Simulation summary

[optB88-vdW on rev-vdW-DF2 geometries] bare Nb(110) surface, ordered monolayer of the phosphonic acid C4H11O3P (R-PO(OH)2 → RPO3H* + ½ H2, R = butyl), 3.72 molecules per nm², 2 per cell (remark: not checked against measurements; noisy by about 0.05 eV): substrate work function before coating = 4.71 eV
[optB88-vdW on rev-vdW-DF2 geometries] bare Rh(111) surface, ordered monolayer of C6H6O (R-OH → RO* + ½ H2, R = phenyl), 4.02 molecules per nm², 2 per cell (remark: not checked against measurements; noisy by about 0.05 eV): substrate work function before coating = 5.45 eV
[r2SCAN+rVV10 on rev-vdW-DF2 geometries] bare Cu(100) surface, ordered monolayer of the thiol C6H5F9S (R-SH → RS* + ½ H2, R = 1H,1H,2H,2H-perfluorohexyl), 3.16 molecules per nm², 1 per cell (remark: not checked against measurements): substrate work function before coating = 4.66 eV
[BEEF-vdW on rev-vdW-DF2 geometries] bare Al(111) surface, ordered monolayer of the carboxylic acid C13H23F3O2 (R-COOH → RCOO* + ½ H2, R = 12,12,12-trifluorododecyl), 4.15 molecules per nm², 2 per cell (remark: not checked against measurements): substrate work function before coating = 4.27 eV
[optB88-vdW on rev-vdW-DF2 geometries] adsorbate-free RuO₂(110), ordered monolayer of the thiol C8H18S (R-SH → RS* + H*, R = octyl, H* on a surface anion), 3.4 molecules per nm², 2 per cell (remark: not checked against measurements; r2SCAN+rVV10's magnetism here may be an artefact; noisy by about 0.05 eV): substrate work function before coating = 5.76 eV
[optB88-vdW on rev-vdW-DF2 geometries] bare Ta(110) surface, ordered monolayer of the sulfonic acid C10H5F17O3S (R-SO3H → RSO3* + ½ H2, R = 1H,1H,2H,2H-perfluorodecyl), 2.61 molecules per nm², 1 per cell (remark: not checked against measurements; noisy by about 0.05 eV): substrate work function before coating = 4.99 eV
[rev-vdW-DF2] unpassivated θ-TaN(0001), Ta-terminated, ordered monolayer of the thiol C4H10S (R-SH → RS* + ½ H2, R = butyl), 3.84 molecules per nm², 2 per cell (remark: not checked against measurements): substrate work function before coating = 5.26 eV
[BEEF-vdW on rev-vdW-DF2 geometries] bare Ir(111) surface, ordered monolayer of the thiol C6H5F9S (R-SH → RS* + ½ H2, R = 1H,1H,2H,2H-perfluorohexyl), 2.62 molecules per nm², 1 per cell (remark: not checked against measurements): substrate work function before coating = 5.72 eV
[optB88-vdW on rev-vdW-DF2 geometries] bare TiN(100), ordered monolayer of the carboxylic acid C13H23F3O2 (R-COOH → RCOO* + ½ H2, R = 12,12,12-trifluorododecyl), 3.74 molecules per nm², 1 per cell (remark: not checked against measurements; noisy by about 0.05 eV): substrate work function before coating = 3.20 eV
[optB88-vdW on rev-vdW-DF2 geometries] bare NiAl(110), ordered monolayer of the alcohol C12H26O (R-OH → RO* + ½ H2, R = dodecyl), 4.33 molecules per nm², 1 per cell (remark: not checked against measurements; noisy by about 0.05 eV): substrate work function before coating = 4.89 eV
[optB88-vdW on rev-vdW-DF2 geometries] bare Co(0001), ordered monolayer of the carboxylic acid C12H25NO2 (R-COOH → RCOO* + ½ H2, R = 11-aminoundecyl), 4.76 molecules per nm², 1 per cell (remark: not checked against measurements; noisy by about 0.05 eV): substrate work function before coating = 5.24 eV